aqueous conversion of [Ca(C2H7O7P2)(H2O)5]⁺ (distorted pentagonal bipyramidal, singlet, ligand bound by 2 phosphoryl O, protonated at alcohol O and phosphoryl O ×3) to [Ca(C2H7O7P2)(H2O)6]⁺ (capped trigonal prismatic, singlet, ligand bound by 1 phosphoryl O, protonated at alcohol O and phosphoryl O ×3), balanced by liquid water; ligand, in any protonation state: 1-hydroxyethane-1,1-diphosphonate | LC-ωPBE-D3(BJ)/SMD//B3LYP-D4 with no outer waters (remark: not checked against measurements) | standard ΔG at 25 °C: 14.8 kJ mol⁻¹
rutile GeO2 (P42/mnm), N on O's site next to Si on Ge's site, charge 0, spin 1/2, about C2v symmetry | DFT-HSE06 | N↑ − N↓ summed over all Ge atoms: -0.01 electrons | N↑ − N↓ summed over all N atoms: 0.89 electrons | N↑ − N↓ summed over all O atoms: 0.13 electrons | N↑ − N↓ summed over all Si atoms: -0.01 electrons
Ru2Al3 (I4/mmm, no. 139), silicon diffusion by exchange with a vacancy, Al-substitutional, in a pair with V_Al, rich limits at Δμ_i = 0 or zero vacancy formation energy, whichever is reached first, without other compounds | optB86b-vdW on r2SCAN geometries (remark: the same calculation in r2SCAN missed its lab check; diffusion in real samples may be far faster) | diffusion activation energy at the equilibrium vacancy concentration under Ru-rich conditions: 2.92 eV | diffusion activation energy at the equilibrium vacancy concentration under Al-rich conditions: 4.04 eV
zinc-blende gallium arsenide, niobium atom occupying a gallium lattice site, total magnetization (μB): 1 for q = +1, 2 for q = 0 | DD-r2SCAN (remark: such values missed their lab check) | emission bandwidth at 0 K for electron capture by a center of charge +1: 0.11 eV | luminescence band width at 0 K for capture of a hole by the defect with charge 0: 0.11 eV
Si (Fd-3m) with Cd on 1.56% of the Si sites (7.7×10²⁰ cm⁻³), periodic array of neutral dopants, at the undoped r2SCAN lattice, no spin-orbit coupling | LAK on r2SCAN geometries (remark: not checked against measurements; its carriers are neither clearly free nor bound; the valence band edge is ill-defined) | calculated mean energy of the minority-spin in-gap impurity band above the valence band maximum: 0.41 eV | calculated offset from the valence band maximum to the lower edge of the minority-spin in-gap dopant band: 0.26 eV | calculated minority-spin in-gap impurity band maximum above the valence band edge: 0.62 eV | electron filling of the in-gap impurity band (minority spin): 7 % | percentage cadmium character of the dopant-induced in-gap band in the minority spin channel: 20 % | proportion of the impurity-induced minority-spin gap states on the cadmium atom's nearest neighbours: 32 %
the reaction Ni(acac)* → Ni(CH3C(O)CHC(CH2)O)* + H* on Al-terminated Ni2Al3(10-11), acac: acetylacetonate | rev-vdW-DF2 (remark: this method puts whole depositions too far uphill) | energy change of the surface reaction, each species adsorbed on its own: 0.00 eV
SiI2OH* → SiIOH* + I* on the Si-terminated Mo5Si3(110) surface | optB88-vdW//rev-vdW-DF2 (remark: not checked against measurements) | energy change of the surface reaction, each species adsorbed on its own: -0.86 eV
gaseous IF4, name: iodine tetrafluoride | binary-encounter-Bethe (BEB) theory on G0W0 levels//ωB97X-D3(BJ) (remark: not checked against measurements) | ⟨σ_ion v⟩ for Maxwellian electrons at kT_e = 2 eV: 3.7e-17 m³/s | ⟨σ_ion v⟩ for Maxwellian electrons at kT_e = 3 eV: 5.2e-16 m³/s | ⟨σ_ion v⟩ for Maxwellian electrons at kT_e = 5 eV: 5.3e-15 m³/s | ⟨σ_ion v⟩ for Maxwellian electrons at kT_e = 10 eV: 4e-14 m³/s
α-quartz SiO2 (P3221), C on Si's site next to F on O's site, net spin 1 μB at charge 0 and 0 μB at charge -1, in a metastable form at charge -1 | DFT-r2SCAN (remark: it has rearranged away from the named sites; such values missed their lab check) | Franck–Condon energy E_FC in final charge state 0, from the ground-state geometry of initial charge state -1: 1.99 eV | Huang–Rhys factor on the q = 0 potential energy surface, starting from the q = -1 structure: 39 | ħω_eff, charge state q = 0, along the 0/-1 configuration coordinate: 45 meV | Franck–Condon energy E_FC in final charge state -1, from the ground-state geometry of initial charge state 0: 1.72 eV | Huang–Rhys factor on the q = -1 potential energy surface, starting from the q = 0 structure: 31 | ħω_eff, charge state q = -1, along the 0/-1 configuration coordinate: 49 meV
a Si vacancy near the interface of SiO2 on Si(001) (model 3), 7.6 Å into the Si from interface 1, at a site bonded to 4 Si | DFT-r2SCAN (remark: one site in one model; the same calculation in HSE06 missed its lab check) | effective Hubbard correlation energy U of the defect at charge +1: 0.43 eV | effective Hubbard correlation energy U of the defect at charge 0: 0.34 eV | effective Hubbard correlation energy U of the defect at charge -1: 0.35 eV | effective Hubbard correlation energy U of the defect at charge -2: 0.59 eV
reaction IrCp(CO)* → Ir(CO)* + (Cp)* on Ir(211) | harmonic transition-state theory on rev-vdW-DF2 (remark: this method missed its lab check on barriers; the barrier may be far too high, as the top wasn't joined to the reactant; no saddle, as the path falls straight to the products) | log10 of the reverse rate coefficient in s⁻¹ per surface site at 300 °C, for unit coverages of the reacting species: 5.8
the aqueous equilibrium [Co(C2O4)(H2O)4]⁺ ⇌ [Co(C2O4)(OH)(H2O)3] + H⁺, ligand, in any protonation state: oxalate | PBE0-D3(BJ)/SMD//B3LYP-D4 with 12 explicit outer waters (remark: the same calculation in ωB97M-V/SMD missed its lab check; the method's mean absolute error on like measurements is 2.2 log units) | pKa value at 25 °C: 4.4